HSE run on 4H-silicon carbide (P63mc), S_C-Ti_Si pair, 4H polytype, charge 0, spin 1, on the quasi-cubic site of C and the quasi-cubic site of Si, about C3v symmetry finished: summed spin population Σρ(C) = 0.29 electrons, summed spin population Σρ(S) = 0.11 electrons, summed spin population Σρ(Si) = 0.36 electrons, summed spin population Σρ(Ti) = 1.24 electrons
PBEsol on HSE06 geometries run on C (Fd-3m), N on C's site next to S on C's site, charge 0, spin 1/2, about Cs symmetry (remark: this charge is never the stable one) finished: summed spin population Σρ(C) = 0.77 electrons, summed spin population Σρ(N) = 0.01 electrons, summed spin population Σρ(S) = 0.22 electrons